Within LDA, a neutral Ge vacancy (site 4 of 5) in Sn4SiGe5 [Cm] (30-atom cell) is found to have a DOS within ~0.4 eV of EF of 0.198 states/eV per atom.
A Na-for-Fe substitution (Na_Fe) (next to 4 Fe and 4 Si) in D03 triiron silicide (1 in every 24 substituted) was studied in r2SCAN-L, where its DOS within ~0.4 eV of EF equals 0.761 states/eV per atom, its spin polarization around the Fermi energy equals -27.52 %, its M_tot per cell equals 46.6 μB and its maximum site-projected spin moment equals 2.560 μB.
A Sn-for-Ge substitution (Sn_Ge) (site 2 of 2) in Mo₁₂PtGe₃ [Pmmm] (1 in every 6 substituted) was studied in r2SCAN+SOC, where its DOS within ~0.4 eV of EF equals 0.516 states/eV per atom.
MoGa₅ [C2/c] was studied in optPBE-vdW, where its DOS within ~0.4 eV of EF equals 0.280 states/eV per atom.